First-principles data

We ran r2SCAN meta-GGA on LaNbS4 (I41/a) and found that its formation energy is -1.60 eV/atom. We ran GAM on Sr2NiCuP2 (P-6m2) and found that its formation energy is -0.44 eV/atom.